First-principles data

(101)-oriented ScMo₃B₈ surface (space group Fmmm, No. 69) by DFT (r2SCAN) => E_surf 1.87 J/m^2
PbHgS2 (space group R-3m), (10-14) surface by r2SCAN+rVV10 => E_surf 0.37 J/m^2
(130)-oriented CsBiO₂ surface (space group C2/c, No. 15) by r2SCAN+rVV10 => E_surf 0.32 J/m^2
(10-10)-oriented Cd₆Te₅S surface (space group P31m, No. 157) by r2SCAN+rVV10 => E_surf 0.34 J/m^2
(311)-oriented Fe₂Pt₆Be surface (space group Fm-3m, No. 225) by DFT (r2SCAN) => E_surf 1.11 J/m^2
(001)-oriented V₂Mo₂O₁₁ surface (space group Pmmn, No. 59) by DFT (r2SCAN) => E_surf 0.18 J/m^2
(0001)-oriented V₄Cd₂C₃ surface (space group P-3m1, No. 164) by DFT (r2SCAN) => E_surf 0.54 J/m^2
(01-12)-oriented TiVO₃ surface (space group R3c, No. 161) by r2SCAN+U (remark: may be polar) => E_surf 1.45 J/m^2
(100)-oriented TiWCo₆ surface (space group Fm-3m, No. 225) by DFT (r2SCAN) => E_surf 2.70 J/m^2
(010)-oriented Cs₂SrF₄ surface (space group Cmce, No. 64) by r2SCAN+rVV10 => E_surf 0.26 J/m^2
(10-12)-oriented AuRhS₂ surface (space group P6₃/mmc, No. 194) by r2SCAN+rVV10 => E_surf 1.04 J/m^2
(0001)-oriented ordered MgW₀.₅Mo₀.₅N₂ surface (space group P-6m2, No. 187) by DFT (r2SCAN) (remark: may be polar) => E_surf 3.68 J/m^2